DFT results

* RbOsCl$_{6}$ in R$\bar{3}$m, rhombohedral: r²SCAN+rVV10 net spin moment 0.0 μB/atom
* Ca2MgFeSi4O12 in C2: r²SCAN+U net spin moment 0.0 μB/atom
* CsBaUO$_{4}$ in I4mm, tetragonal: r²SCAN+U net spin moment 0.0 μB/atom
* Y$_{8}$C$_{3}$Te$_{2}$ in P$\bar{1}$, triclinic: r2SCAN meta-GGA net spin moment 0.0 μB/atom